compound & space group & case & functional & result \\
\hline
TaW2Ge2Si4 & Cm & (010) surface, 6.9 Å film & r2SCAN & DOS near E$_{F}$ (about ±0.2 eV) 0.629 states/eV per atom \\
(001)-oriented orthorhombic iron monoboride surface & #62 & d$_{slab}$ = 7.9 Å & PBEsol & DOS near E$_{F}$ (about ±0.2 eV) 0.661 states/eV per atom; spin polarisation near the Fermi level -47.06 %; largest on-site spin moment 1.800 μ_B \\
trigonal HfSeTe & #156 & atomically thin sheet, 4 ML & LDA & DOS near E$_{F}$ (about ±0.2 eV) 0.231 states/eV per atom \\
Hf2TiSe3Te3 & Cm & sheet, 2 layers & vdW-DF-C09 & DOS near E$_{F}$ (about ±0.2 eV) 0.247 states/eV per atom \\